First-principles data

We ran LDA on r²SCAN+rVV10 geometries on a shorted capacitor of polar (Pca21) Hf0.5Zr0.5O2 (001) between Mo(110) electrodes (8 cation planes thick, ordered alloy, at +1% biaxial strain, bcc Mo strained to fit the film, abrupt single-domain model, polarization counted from cubic fluorite) (remark: not checked against measurements) and found that its through-thickness electric field in the film (positive along P, negative against it) is -2.0 MV/cm.
When perovskite CaTiO3:Hf (3 Hf_Ti per 8 f.u.) (one SQS supercell relaxed to zero stress, P1 symmetry, a_pc ≤ b_pc ≤ c_pc, monodomain, fixed-strain response at T = 0 K) is calculated with LDA (remark: the same calculation in r2SCAN+rVV10 missed its lab check; the cell is polar, so this may be a frozen ferroelectric's response; r2SCAN+rVV10 overestimates undoped CaTiO3's permittivity), the ⟨ε_s⟩ is 75.9, the static κ along the a axis is 84.2, the static dielectric tensor component ε_bb is 95.5 and the c-axis static κ is 48.1.
We ran RPBE on the Σ75 (7-51)[11-2] symmetric tilt grain boundary in rock-salt TiC (remark: not checked against measurements) and found that its work of separation (W_sep) is 3.15 J/m2.
When H3PO4-assisted hydrolysis of the Si–O bond in Si(OSiH3)2(CH3)-OSiH3 (a low-k organosilicate cluster model) in aqueous solution (associative attack at 1 molar etchant, with 3 more water molecules included explicitly) is calculated with LC-ωPBE-D3(BJ)/SMD//B3LYP-D4 (remark: this method missed its lab check), the ΔG‡(25 °C, largest rise from reactants or any earlier minimum) is 101.6 kJ/mol and the lg(k/s⁻¹) per bond from Eyring theory at 25 °C and c(etchant) = 1 mol/L is -5.0.
When Fe in an interstitial position in m-HfO2 (charge 0, spin 1, about C1 symmetry, nucleus: O with 1 Fe at 2.04 Å and 4 Hf at 2.16 to 2.32 Å, 2.04 Å from the atom with the most spin) is calculated with HSE, the net p-electron spin within the atom's projector augmented-wave sphere is 0.007 electrons.
When hydrolysis of the Si–O bond in the SiO2 cluster model Si(OH)3-OSiH3 by H2O in aqueous solution (1 further explicit water, in pure water, associative path) is calculated with DLPNO-CCSD(T)/CBS//B3LYP-D4 plus ωB97M-V/SMD solvation (remark: this method missed its lab check), the G_rel of the reactant complex (RC) at 25 °C, with the infinitely separated reactants set to zero is 16.7 kJ/mol, the G_rel of the 1st TS (forming Si–O bond, 25 °C, zero at separated reactants) is 104.4 kJ/mol, the Gibbs free energy change for forming the intermediate adduct from the separated reactants at 25 °C is 96.5 kJ/mol, the G(TS2) − ΣG(isolated reactants) for Si–O bond breaking with 2 H transfers at 25 °C is 121.7 kJ/mol and the product-complex free energy at 25 °C, referenced to the free reactants is 33.5 kJ/mol.
When an O atom (in O2Ru; bonded to Ru) of reacted RuO4 (split into O2Ru (on Ru) and 2 × O (on Ru)) on bare Ru(0001) (coverage 0.99 per nm²) is calculated with r²SCAN+rVV10 (remark: other products may be lower), the d(O–Ru) is 1.67 Å and the height above the topmost non-hydrogen atom of the adsorbate-free surface is 3.3 Å.
We ran HSE06 on r²SCAN geometries on an O atom (bonded to 1 In and 3 Zn; 2.65 Å from the defect) at an O vacancy (charge +2; the missing O was bonded to 1 In and 3 Zn; nearest metals Zn at 1.8 Å, Zn at 2.4 Å, Zn at 2.5 Å, Zn at 2.9 Å and In at 3.2 Å) in a-InGaZnO (In:Ga:Zn = 5:1:6) (remark: such values missed their lab check; a learned potential made the glass) and found that its ¹⁷O C_Q is -0.56 MHz.
When the gas-phase dissociative ionization e⁻ + PHBr → PH⁺ + Br + 2 e⁻ is calculated with CCSD(T)//ωB97X-D3(BJ) (remark: not checked against measurements), the thermochemical threshold at 0 K is 12.76 eV.
We ran DD-PBE0 on interstitial oxygen in amorphous indium zinc oxide (In:Zn = 5:1) (at a site where it rests at charge 0 as a peroxide ion, with O bonded to Zn at 1.98 Å, Zn at 2.05 Å, In at 2.22 Å, and O bonded to Zn at 2.01 Å, In at 2.42 Å, In at 2.44 Å, Fermi level at the conduction band minimum, against ½O2) (remark: a learned potential made the glass; not checked against measurements, and a related check on crystals missed; one site in one model) and found that its formation energy in charge state 0 is 0.63 eV.
When AlMe2Cl adsorbed on hydroxylated monoclinic ZrO2(001), with 7.5 bridging OH per nm² (non-dissociative adsorption, θ = 0.93 nm⁻²) is calculated with ωB97M-V//r²SCAN+rVV10 (remark: not checked against measurements), the adsorption energy with respect to 1/2 (AlMe2Cl)2(g) is -1.58 eV.
When the gas-phase dissociation HiPr-amd⁺ → CH3CHNHC(CH3)NCH(CH3)2⁺ + CH3 (parent molecule: N,N'-diisopropylacetamidine) is calculated with ωB97M-V//ωB97X-D3(BJ) (remark: not checked against measurements), the dissociation energy at 0 K is 1.35 eV.